DFT results

Calculations on PbBa<sub>3</sub>O<sub>4</sub> (Cmmm) with MGGAC yield a calculated band gap E<sub>g</sub> of 2.45 eV.